Formula & Case & Theory & Remark & ¹⁷O NMR quadrupolar coupling parameter C_Q [MHz] & Asymmetry parameter η of the electric field gradient tensor \\
\hline
amorphous In-Ga-Zn oxide (In:Ga:Zn = 1:3:2) & O atom (bonded to 1 In, 1 Ga and 1 Zn; 3.39 Å from the defect) at interstitial H (charge +1; as a hydroxyl; nearest metals Ga at 2.4 Å, Zn at 2.6 Å, In at 2.6 Å, Ga at 2.7 Å and Zn at 2.9 Å) & DFT-r2SCAN & such values missed their lab check; a learned potential made the glass & 6.24 & 0.10 \\